compound & system & theory & remark & core-level C 1s binding-energy shift (relative to C bonded to 3 H and Si in gaseous SiMe3(NEt2)) [eV] \\
\hline
amorphous SiO$_{2}$ with 4.1 OH groups/nm² & C atom (in C6H16NSi; bonded to 3 H and Si; one of 2 alike) of the adsorbed product of the step O-H* + SiMe3(NEt2) → O-SiMe2(NEt2)* + CH4, at a coverage of 0.69/nm² & HSE06 ΔSCF on r²SCAN+rVV10 geometries & not checked against measurements; one small patch, and a learned potential made the glass; the surface is metastable, as it has a lower form; the product may have lower forms & 0.20 \\